First-principles data

PBEsol gives zinc blende AlN with Ca on 16.7% of the cation sites and V on 8.33% of the cation sites (stress-free, one quasi-random Al36Ca8V4N48 cell) (remark: not checked against measurements; a structure has almost no gap, so the k-mesh may be too coarse) a relative energy with respect to the wurtzite phase of 103.4 meV per formula unit.
PBEsol predicts that layered hexagonal ZnO doped with 8.33 cat% Ca, held flat (stress-free, Zn44Ca4O48 SQS supercell, one configuration) (remark: not checked against measurements) has a relative energy with respect to the wurtzite phase of 104.4 meV per formula unit.
r2SCAN predicts that sodium-doped cubic rocksalt Zn0.67Mg0.33O (4.17% of cation sites) with a compensating oxygen deficiency of 2.08% of the O sites (stress-free, Zn30Mg16Na2O47 SQS supercell, one configuration) (remark: the same calculation in r2SCAN+rVV10 missed its lab check) has a relative energy with respect to the wurtzite phase of 28.7 meV per formula unit.
PBEsol predicts that layered hexagonal GaN doped with 8.33 cat% Sb, held flat (stress-free, Ga44Sb4N48 SQS supercell, one configuration) (remark: not checked against measurements) has a relative energy with respect to the wurtzite phase of 447.0 meV per formula unit.
HSE06 on r2SCAN+rVV10 geometries gives Sr-doped rocksalt ZnO with 25% of the cation sites substituted (stress-free, Zn36Sr12O48 SQS supercell, one configuration) (remark: the same calculation in r2SCAN+rVV10 missed its lab check) a relative energy with respect to the wurtzite phase of 205.5 meV per formula unit.
r2SCAN+rVV10 gives NaCl-type GaN with 4.17% Mg and 4.17% Ti substitution on the cation sublattice (stress-free, Ga44Mg2Ti2N48 SQS supercell, one configuration) (remark: this method missed its lab check) a relative energy with respect to the wurtzite phase of 773.5 meV per formula unit.
LDA predicts that Sc-doped rocksalt GaN with 33.3% of the cation sites substituted (stress-free, Ga32Sc16N48 SQS supercell, one configuration) (remark: the same calculation in r2SCAN+rVV10 missed its lab check) has a relative energy with respect to the wurtzite phase of 331.6 meV per formula unit.
r2SCAN+rVV10 predicts that cubic zinc-blende Al0.75Sc0.25N with 12.5% of the cations substituted by B (stress-free, Al30Sc12B6N48 SQS supercell, one configuration) (remark: not checked against measurements) has a relative energy with respect to the wurtzite phase of 83.9 meV per formula unit.
LDA gives zb-GaN:Ge with Ge on 12.5% of cation sites and compensating cation vacancies on 4.17% (stress-free, Ga40Ge6N48 SQS supercell, one configuration) (remark: not checked against measurements) a relative energy with respect to the wurtzite phase of 15.6 meV per formula unit.
LDA gives Si-doped rocksalt AlN with Si on 6.25% of cation sites and charge-compensating cation vacancies on 2.08% (stress-free, Al44Si3N48 SQS supercell, one configuration) (remark: the same calculation in r2SCAN+rVV10 missed its lab check) a relative energy with respect to the wurtzite phase of 190.7 meV per formula unit.
r2SCAN+rVV10 gives vacancy-compensated layered hexagonal AlN (buckling fixed at zero, 18.8 cation% Zn, 6.25% of N sites vacant) (stress-free, Al39Zn9N45 SQS supercell, one configuration) (remark: not checked against measurements) a relative energy with respect to the wurtzite phase of 167.5 meV per formula unit.
r2SCAN predicts that layered hexagonal Al0.75Sc0.25N doped with 12.5 cat% Y, held flat (stress-free, Al30Sc12Y6N48 SQS supercell, one configuration) (remark: not checked against measurements) has a relative energy with respect to the wurtzite phase of 124.6 meV per formula unit.